When an adlayer of C6H6 on Ru(10-11) (1.59 nm² cell) is calculated with RPBE//rev-vdW-DF2 (remark: not checked against measurements; a forced packing, past saturation), the coverage-averaged adsorption energy at 3.2/nm², per adsorbate, negative when stable is 0.33 eV.
We ran rev-vdW-DF2 on CO adsorbed on Mo(111) (1.2 nm² cell) (remark: the surface itself rearranges; at best metastable in rev-vdW-DF2; lies above a mixture of thinner and denser layers in rev-vdW-DF2) and found that its coverage-averaged adsorption energy at 18.3/nm², per adsorbate, negative when stable is -1.04 eV.
When an adlayer of tmeda on Si-terminated NiSi2(111) (1.54 nm² cell, tmeda: tetramethylethylenediamine) is calculated with r2SCAN+rVV10//rev-vdW-DF2 (remark: not checked against measurements), the coverage-averaged adsorption energy at 0.7/nm², per adsorbate, negative when stable is -1.79 eV, the coverage-averaged adsorption energy at 1.3/nm², per adsorbate, negative when stable is -1.59 eV and the coverage-averaged adsorption energy at 2.6/nm², per adsorbate, negative when stable is -1.37 eV.
We ran r2SCAN+rVV10//rev-vdW-DF2 on an adlayer of vtms on Cu(111) (1.41 nm² cell, vtms: vinyltrimethylsilane, SiC5H12) (remark: not checked against measurements; at best metastable in rev-vdW-DF2) and found that its coverage-averaged adsorption energy at 2.8/nm², per adsorbate, negative when stable is -0.83 eV.
We ran r2SCAN+rVV10//rev-vdW-DF2 on an overlayer of NH3 on the N-terminated (10-11) surface of ε-TaN (1.12 nm² cell) (remark: not checked against measurements; the program warned about an electronic state) and found that its coverage-averaged adsorption energy at 7.1/nm², per adsorbate, negative when stable is -0.92 eV.
We ran r2SCAN+rVV10//rev-vdW-DF2 on an adsorbed layer of NO on Si-terminated CoSi2(111) (1.12 nm² cell) (remark: not checked against measurements) and found that its coverage-averaged adsorption energy at 0.9/nm², per adsorbate, negative when stable is -1.70 eV.
When an adlayer of CO on Si-terminated hexagonal MoSi2(10-11) (1.07 nm² cell) is calculated with r2SCAN+rVV10//rev-vdW-DF2 (remark: not checked against measurements; the surface itself rearranges; at best metastable in rev-vdW-DF2), the coverage-averaged adsorption energy at 13.1/nm², per adsorbate, negative when stable is -0.63 eV.
When an adlayer of CH3 on the Si-terminated (011) surface of MnP-type RhSi (lattice parameters b < a < c) (1.58 nm² cell) is calculated with RPBE//rev-vdW-DF2 (remark: not checked against measurements), the coverage-averaged adsorption energy at 8.8/nm², per adsorbate, negative when stable is -1.50 eV and the coverage-averaged adsorption energy at 10.1/nm², per adsorbate, negative when stable is -1.36 eV.